Calculated properties

Calculations on BiSbS3 (space group Pmn21, #31) (with the lattice vectors of BiSbSe3) with rVV10 yield a lowest optical phonon at the zone centre (negative if imaginary) of -35.96 cm⁻¹.